First-principles data

IrCs₂Cl₄Br₂(100) (space group I4/mmm, no. 139) (3.7 Å thick) was studied in N12, where its density of states within about 0.2 eV of the Fermi energy equals 0.944 states/eV per atom, its spin polarization near the Fermi level equals -87.75 % and its maximum spin magnetic moment on a single atom equals 0.582 Bohr magnetons.